DFT results

- Nb₅Fe [P4/mmm, No. 123], under biaxial strain of +1.6% in the (001) plane: r2SCAN strain normal to the (001) plane -1.635 %